crystal, case, theory, remark, result
gas-phase reaction GeH3(iPr) → GeH2 + C3H8, -, CCSD(T)//PBE0-D3(BJ), not checked against measurements, reaction enthalpy at 298 K 132.5 kJ/mol
gas-phase reaction RhCl(PF3)2 + H2 → RhH(PF3)2 + HCl, -, CCSD(T)//PBE0-D3(BJ), not checked against measurements, reaction enthalpy at 298 K 88.0 kJ/mol
gas-phase insertion reaction of SiCl2 with SiHCl3 giving SiHCl2SiCl3, -, ωB97M-V//ωB97X-D3(BJ), -, reaction enthalpy at 298 K -121.7 kJ/mol; Gibbs energy of reaction at 100 °C and 1 bar -59.7 kJ/mol; Gibbs energy of reaction at 200 °C and 1 bar -42.1 kJ/mol; Gibbs energy of reaction at 300 °C and 1 bar -24.5 kJ/mol; Gibbs energy of reaction at 400 °C and 1 bar -6.9 kJ/mol
the gas-phase reaction Rh(CH2CHCH2)3 → Rh(CH2CHCH2) + CH2CHCH2CH2CHCH2, -, PBE0-D3(BJ), not checked against measurements, reaction enthalpy at 298 K 214.2 kJ/mol; reaction entropy at 298 K and 1 bar 207 J/(mol K)
gas-phase reaction SnBr4 + HF → SnFBr3 + HBr, -, ωB97M-V//PBE0-D3(BJ), not checked against measurements, reaction enthalpy at 298 K 42.6 kJ/mol; Gibbs energy of reaction at 298 K and 1 bar 37 kJ/mol; Gibbs energy of reaction at 500 K and 1 bar 32 kJ/mol; Gibbs energy of reaction at 700 K and 1 bar 26 kJ/mol
gas-phase reaction Nb(NtBu)(NEt2)3 + SiH4 → Nb(NtBu)H(NEt2)2 + SiH3(NEt2), -, PBE0-D3(BJ), not checked against measurements, reaction enthalpy at 298 K 50.4 kJ/mol; reaction entropy at 298 K and 1 bar 49 J/(mol K)
gas-phase reaction Ga(OMe)3 + H2S → Ga(OMe)2(SH) + MeOH, -, r2SCAN-D4//PBE0-D3(BJ), not checked against measurements, reaction enthalpy at 298 K -38.8 kJ/mol
the gas-phase reaction Ti(OEt)4 → TiH(OEt)3 + MeCHO, -, r2SCAN-D4//PBE0-D3(BJ), not checked against measurements, reaction enthalpy at 298 K 218.5 kJ/mol
homogeneous gas reaction in which NiCl2 and Al(CH3)3 swap ligands to yield Ni(CH3)Cl and Al(CH3)2Cl, -, ωB97M-V//ωB97X-D3(BJ), not checked against measurements, reaction enthalpy at 298 K -15.4 kJ/mol; Gibbs energy of reaction at 100 °C and 1 bar -26.0 kJ/mol; Gibbs energy of reaction at 200 °C and 1 bar -29.2 kJ/mol; Gibbs energy of reaction at 300 °C and 1 bar -32.3 kJ/mol; Gibbs energy of reaction at 400 °C and 1 bar -35.5 kJ/mol
gas-phase reaction InH2(NEtMe) → InH2(NHMe) + C2H4, -, PBE0-D3(BJ), not checked against measurements, reaction enthalpy at 298 K 91.9 kJ/mol; reaction entropy at 298 K and 1 bar 167 J/(mol K)
abstraction WOCl4(g) + SiH3(g) → WOCl3(g) + SiH3Cl(g), -, CCSD(T)//ωB97X-D3(BJ), the same calculation in ωB97M-V missed its lab check on transition metals' reaction enthalpies; strong spin-orbit coupling is left out, reaction enthalpy at 298 K -168.4 kJ/mol
the gas-phase protolysis Ni(CH2CHCH2)2 + HCOOH → Ni(CH2CHCH2)(HCOO) + CH3CHCH2, -, ωB97M-V//ωB97X-D3(BJ), this method missed its lab check on transition metals' reaction enthalpies, reaction enthalpy at 298 K -44.1 kJ/mol; Gibbs energy of reaction at 100 °C and 1 bar -51.0 kJ/mol; Gibbs energy of reaction at 200 °C and 1 bar -52.8 kJ/mol; Gibbs energy of reaction at 300 °C and 1 bar -54.6 kJ/mol; Gibbs energy of reaction at 400 °C and 1 bar -56.2 kJ/mol
homogeneous gas reaction in which HfI4 and AlCl3 swap ligands to yield HfClI3 and AlCl2I, -, CCSD(T)//ωB97X-D3(BJ), not checked against measurements, reaction enthalpy at 298 K 0.8 kJ/mol
gas-phase reaction Hf(CH3O)3Cp + C6H5OH → Hf(OC6H5)(CH3O)2Cp + CH3OH, "second reactant: a molecular model of a phenolic hydroxyl; surface modeled: an oxidised carbon mask, or a resist", ωB97M-V//ωB97X-D3(BJ), not checked against measurements, reaction enthalpy at 298 K -12.3 kJ/mol; Gibbs energy of reaction at 100 °C and 1 bar -2.9 kJ/mol; Gibbs energy of reaction at 200 °C and 1 bar 0.0 kJ/mol; Gibbs energy of reaction at 300 °C and 1 bar 2.9 kJ/mol; Gibbs energy of reaction at 400 °C and 1 bar 5.9 kJ/mol
gas-phase reaction HfCpCl3 + cyclo[CH2SiH2CH2SiH2] → Hf(CH2SiH2CH2SiH2(cyclo[CHCHCHCHCH]))Cl3, second reactant: a molecular model of a carbosilane ring of two Si; surface modeled: a low-k organosilicate, r2SCAN-D4//ωB97X-D3(BJ), "not checked against measurements; the new group bends back onto the metal, which a surface may not allow", reaction enthalpy at 298 K 67.8 kJ/mol
gas-phase reaction Sb(SiMe3)3 + H2O → Sb(SiMe3)2(OH) + SiHMe3, -, PBE0-D3(BJ), not checked against measurements, reaction enthalpy at 298 K 73.8 kJ/mol; reaction entropy at 298 K and 1 bar 49 J/(mol K)
gas-phase reaction CuF → Cu + F, -, ωB97M(2)//PBE0-D3(BJ), -, reaction enthalpy at 298 K 409.7 kJ/mol
gas-phase insertion reaction of SiCl2 with TaI5 giving Ta(SiCl2I)I4, -, r2SCAN-D4//ωB97X-D3(BJ), the same calculation in ωB97M-V missed its lab check on transition metals' reaction enthalpies; the bond is only partly broken in the product, reaction enthalpy at 298 K -129.8 kJ/mol
gas-phase reaction Si(NHiPr)(OMe)3 → SiH(OMe)3 + HN=CMe2, -, PBE0-D3(BJ), not checked against measurements, reaction enthalpy at 298 K 159.9 kJ/mol; reaction entropy at 298 K and 1 bar 187 J/(mol K)
gas-phase reaction Rh(EtCp)(chd) → Rh(cyclo[CH2CHCHCHCHCH])(EtCp) + H, "chd: 1,3-cyclohexadiene", r2SCAN+rVV10//PBE0-D3(BJ), not checked against measurements, reaction enthalpy at 298 K 329.5 kJ/mol
homogeneous gas reaction in which HfCl4 and SiH(CH3)3 swap ligands to yield HfHCl3 and SiCl(CH3)3, -, ωB97M-V//ωB97X-D3(BJ), not checked against measurements, reaction enthalpy at 298 K 79.0 kJ/mol; Gibbs energy of reaction at 100 °C and 1 bar 74.1 kJ/mol; Gibbs energy of reaction at 200 °C and 1 bar 72.5 kJ/mol; Gibbs energy of reaction at 300 °C and 1 bar 70.8 kJ/mol; Gibbs energy of reaction at 400 °C and 1 bar 68.9 kJ/mol
gas-phase reaction AlEt2Cl + HF → AlEt2F + HCl, -, ωB97M-V//PBE0-D3(BJ), -, reaction enthalpy at 298 K -19.9 kJ/mol; Gibbs energy of reaction at 298 K and 1 bar -22 kJ/mol; Gibbs energy of reaction at 500 K and 1 bar -24 kJ/mol; Gibbs energy of reaction at 700 K and 1 bar -25 kJ/mol
gas-phase reaction CoF2 + NH3 → CoF(NH2) + HF, -, r2SCAN-D4//PBE0-D3(BJ), not checked against measurements; the program warned about an electronic state, reaction enthalpy at 298 K 53.0 kJ/mol
gas-phase reaction Hf(N(CH3)2)3Cp → Hf(CH3NCH2)(N(CH3)2)Cp + HN(CH3)2, -, r2SCAN+rVV10//PBE0-D3(BJ), not checked against measurements, reaction enthalpy at 298 K 222.2 kJ/mol
gas-phase insertion reaction of SiCl2 with AlH(CH3)2 giving AlH(SiCl2CH3)(CH3), -, r2SCAN-D4//ωB97X-D3(BJ), -, reaction enthalpy at 298 K -165.1 kJ/mol
gas-phase reaction WO(NMe2)4 → W(O)H(NMe2)3 + MeN=CH2, -, r2SCAN-D4//PBE0-D3(BJ), not checked against measurements, reaction enthalpy at 298 K 128.7 kJ/mol
gas-phase reaction Zn(iPr-amd)(C2H5) → Zn(CH3CH(CH3)NC(CH3)NH)(C2H5) + CH3CHCH2, "iPr-amd: N,N'-diisopropylacetamidinate", RPBE//PBE0-D3(BJ), not checked against measurements, reaction enthalpy at 298 K 33.3 kJ/mol
gas-phase reaction HfCp(OiPr)3 → HfCpH(OiPr)2 + Me2CO, -, ωB97M-V//PBE0-D3(BJ), not checked against measurements, reaction enthalpy at 298 K 197.9 kJ/mol; Gibbs energy of reaction at 298 K and 1 bar 144 kJ/mol; Gibbs energy of reaction at 500 K and 1 bar 106 kJ/mol; Gibbs energy of reaction at 700 K and 1 bar 67 kJ/mol
gas-phase reaction RuCpEt(CO)2 + NH3 → RuCp(NH2)(CO)2 + C2H6, -, ωB97M(2)//PBE0-D3(BJ), not checked against measurements, reaction enthalpy at 298 K 28.6 kJ/mol
gas-phase reaction SiCl(CH3)3 → Si(CH2)(CH3)2 + HCl, -, rev-vdW-DF2//PBE0-D3(BJ), not checked against measurements, reaction enthalpy at 298 K 306.9 kJ/mol
gas-phase reaction ReF6 + H2O → ReF5(OH) + HF, -, PBE0-D3(BJ), not checked against measurements; spin-orbit coupling is treated only roughly, reaction enthalpy at 298 K -1.9 kJ/mol; reaction entropy at 298 K and 1 bar 5 J/(mol K)
the gas-phase reaction ZrH4 + H2O → ZrH3(OH) + H2, -, r2SCAN-D4//PBE0-D3(BJ), not checked against measurements, reaction enthalpy at 298 K -208.8 kJ/mol